First-principles data

Formula & Space group & Theory & Remark & Result \\
\hline
HfWO₅ & Cm & PET-OMat-S (machine-learned potential) & without LO-TO splitting & highest optical phonon frequency at Γ 864 1/cm \\
La₃Au₂ & I4/mmm & r2SCAN+SOC & - & mean atomic volume 28.4 A^3/atom \\